Compound & Symmetry & Case & Method & Remark & Result \\
\hline
ZrPtPd2 & P4/mmm & Hf substituting for Zr, 1 in 8 & r2SCAN+SOC & doubtful: the average over energy may be far from the value at the Fermi level itself, and can even change the other way & density of states within about 0.4 eV of the Fermi level 0.439 states/eV per atom \\
HfZrTa$_2$Se$_8$ & Cm & vanadium atom occupying a Ta lattice site (site 2 of 2), 1-in-4 replacement & HSE06 & - & density of states within about 0.4 eV of the Fermi level 0.231 states/eV per atom; spin polarisation near the Fermi level 1.61 %; net spin moment of the cell 1.601 μB; largest spin moment on one atom 1.909 μB \\
La$_3$InO$_3$ & C2/m & Va$_{O}$[0] defect (site 2 of 3), 28 atoms/cell & optPBE-vdW & doubtful & density of states within about 0.4 eV of the Fermi level 0.323 states/eV per atom \\
ordered Ta$_{0.625}$Nb$_{0.375}$C & P4/mmm & - & r2SCAN+SOC & - & density of states within about 0.4 eV of the Fermi level 0.321 states/eV per atom \\
ScPt$_2$Sn & P6$_3$/mmc & Sc$_{i}$[0] defect, 32 atoms/cell & HSE06 & - & density of states within about 0.4 eV of the Fermi level 0.226 states/eV per atom \\
MoIr3Co2 & P-1 & - & r2SCAN & - & density of states within about 0.4 eV of the Fermi level 0.911 states/eV per atom; spin polarisation near the Fermi level -34.39 %; largest spin moment on one atom 1.685 μB \\
V$_2$Cr$_3$ & I4/mmm & - & HISS & - & density of states within about 0.4 eV of the Fermi level 0.531 states/eV per atom \\
FeIr$_4$Co$_3$ & C2/m & - & HSE12s & - & density of states within about 0.4 eV of the Fermi level 0.526 states/eV per atom; spin polarisation near the Fermi level -7.52 %; largest spin moment on one atom 3.732 μB \\
Ta3Sn & Pm-3n & Cd substituting for Sn, 1 in 8 & r2SCAN & - & density of states within about 0.4 eV of the Fermi level 0.982 states/eV per atom \\
Ag2Cu3In & P3m1 & Ni substituting for Ag (site 3 of 4), 1 in 16 & HSEsol & - & density of states within about 0.4 eV of the Fermi level 0.259 states/eV per atom \\
Y$_3$PdIn$_5$ & P$\bar{6}$2m & - & HSE06 & - & density of states within about 0.4 eV of the Fermi level 0.249 states/eV per atom \\
NiPtBi$_3$ & P2$_1$/m & - & r2SCAN & - & density of states within about 0.4 eV of the Fermi level 0.502 states/eV per atom \\